Calculated properties

r2SCAN gives ε-FeSi-type nickel monosilicide (-4.5% uniaxial strain along [111]) (remark: doubtful: the k-mesh, or the interpolation on it, may be too coarse) a mean density of states in a window of roughly ±0.2 eV centred on E_F of 0.317 states/eV per atom. r2SCAN+rVV10 gives LiCdAuSn (F-43m) (on the lattice of LiMgAuSn) a mean density of states in a window of roughly ±0.2 eV centred on E_F of 0.203 states/eV per atom and an average Fermi velocity of 11.24 10⁵ m/s. rSCAN gives Mo3Al (Immm) (+3% shear strain between [010] and [001]) a mean density of states in a window of roughly ±0.2 eV centred on E_F of 0.721 states/eV per atom and an average Fermi velocity of 3.917 10⁵ m/s. r2SCAN gives Li2CoCuO4 (I-4m2) a mean density of states in a window of roughly ±0.2 eV centred on E_F of 0.350 states/eV per atom and a spin polarization near E_F of -10.77 %. r2SCAN predicts that Ru7Ni3 (Amm2) (+0.8% biaxial strain in the (100) plane) has a mean density of states in a window of roughly ±0.2 eV centred on E_F of 1.075 states/eV per atom, a ΔE vs. the undeformed cell of 2.875 meV per atom and a mean in-plane stress (negative in compression) of 4.594 GPa. PBEsol predicts that Sr2TiNbO6 (P4/mmm) (-1.5% uniaxial strain along [100]) has a mean density of states in a window of roughly ±0.2 eV centred on E_F of 0.187 states/eV per atom, a ΔE vs. the undeformed cell of 3.161 meV per atom and a uniaxial stress σ (positive in tension) of -5.363 GPa. revPBE predicts that InAuSb2 (P-4m2) (on the lattice of InGaSb2) has a mean density of states in a window of roughly ±0.2 eV centred on E_F of 0.535 states/eV per atom and an average Fermi velocity of 6.238 10⁵ m/s. PBE predicts that VMoNbO6 (Cm) (remark: doubtful) has a mean density of states in a window of roughly ±0.2 eV centred on E_F of 0.286 states/eV per atom and a spin polarization near E_F of 94.42 %. PBE gives Pt2Pd2GeSi3 (Pm) (+2% biaxial strain in the (001) plane) a mean density of states in a window of roughly ±0.2 eV centred on E_F of 0.246 states/eV per atom, a ΔE vs. the undeformed cell of 8.037 meV per atom and a mean in-plane stress (negative in compression) of 4.033 GPa. PBEsol predicts that Cs2TlMnH6 (Fm-3m) (remark: doubtful) has a mean density of states in a window of roughly ±0.2 eV centred on E_F of 0.431 states/eV per atom. TPSS predicts that RuCo2Si6 (P-3m1) (+3% uniaxial strain along [0001]) has a mean density of states in a window of roughly ±0.2 eV centred on E_F of 0.329 states/eV per atom. LAK gives AgCuPdSb (F-43m) a mean density of states in a window of roughly ±0.2 eV centred on E_F of 0.281 states/eV per atom and an average Fermi velocity of 8.837 10⁵ m/s.